DFT results

crystal; symmetry; case; theory; remark; result
Sn₂CoMn; P6/mmm; spins up-up-down; v2-sregTM; -; largest spin moment on one atom 2.529 μB
Ta5C3P2; R-3m; +3% uniaxial strain along [0001]; DFT-r2SCAN; -; "lattice constant a 3.201 Å; lattice constant c 44.04 Å; density 12.79 g/cm³; mean distance to the nearest neighbour 2.297 Å; shortest distance from P to its first shell of neighbours 2.566 Å; longest distance from P to its first shell of neighbours 2.574 Å"
MoMgPb₂O₆; C2/m; -; DFT-r2SCAN; -; "onset of strong absorption (10 per μm) 2.508 eV; reflectance at 589 nm 27.18 %; refractive index at 589 nm 3.178; extinction coefficient at 589 nm 0.006; refractive index at 193 nm 2.229; extinction coefficient at 193 nm 1.269"
Ir₂PtCoSi₄; Pm; -; DFT-PBEsol; -; "density 11.44 g/cm³; mean distance to the nearest neighbour 2.355 Å; lattice constant a 5.391 Å; lattice constant b 3.341 Å; lattice constant c 6.050 Å; β of the conventional cell 90.45 °"
PtRhFe; I4mm; +1.2% shear strain between [001] and [100]; r2SCAN+SOC; not the ground state; "density of states within about 0.2 eV of the Fermi level 0.963 states/eV per atom; largest spin moment on one atom 3.232 μB; largest orbital moment on one atom, in size 0.056 μB"
RuKO₃; Pm3̄m; -; mBEEF; -; density of states within about 0.4 eV of the Fermi level 0.732 states/eV per atom
AgAuTi; I4mm; -; DFT-r2SCAN; -; "density 11.57 g/cm³; mean distance to the nearest neighbour 2.803 Å; lattice constant a 3.417 Å; lattice constant c 8.671 Å; mean distance from the Ti site to its 10 nearest neighbours 2.828 Å"
cubic NbSrO₃; -; -; DFT-HSE06; -; density of states within about 0.2 eV of the Fermi level 0.170 states/eV per atom